Computed values

- AlCrV₆ (Pm3̄): DFT-r2SCAN plasma frequency ωp 2.71 eV, RMS Fermi velocity 2.11 ×10⁵ m/s, resistivity–mean free path product (ρλ) 15.4 ×10⁻¹⁶ Ω m², spin polarization of the current 0.0 %
- Nb12Ga3Sn (Pmmm): DFT-r2SCAN Sn-site Vzz 2.53 ×10²¹ V/m², electric field gradient asymmetry η at the tin nucleus 0.69